Computed values

A surface Hf atom (bonded to 6 O, and to O of the adsorbate; 1.6 Å below the adsorbate-free surface's top heavy atom) beside reacted W(CO)6 (turned into C6H2NO6W (with NH2 from the slab, on Hf)) on aminated (001) surface of monoclinic HfO2 with 3.8 bridging NH2 and 3.8 bridging OH groups per nm² (coverage = 0.95/nm2) was studied in r2SCAN ΔSCF on r2SCAN+rVV10 geometries (remark: its lab check passed, but had no case like this; the surface is metastable, as it has a lower form; its calibration, in a metal, may not carry over; other products may be lower; less sure for a transition metal in a compound), where its binding energy Eb of the hafnium 4f7/2 level with respect to the vacuum level of the surface without adsorbates (calibrated to one measured line) equals 20.83 eV.
Within PBEsol ΔSCF on r2SCAN+rVV10 geometries, a Hf atom (bonded to 4 N, and to O of the surface) of intact adsorbed Hf(NEtMe)4 on a-SiO2 (4.1 F/nm²) (coverage = 0.69/nm2) (remark: its lab check passed, but had no case like this; one small patch, and a learned potential made the glass; the surface is metastable, as it has a lower form; its calibration, in a metal, may not carry over; less sure for a transition metal in a compound) is found to have a binding energy Eb of the hafnium 4f7/2 level with respect to the vacuum level of the surface without adsorbates (calibrated to one measured line) of 20.90 eV.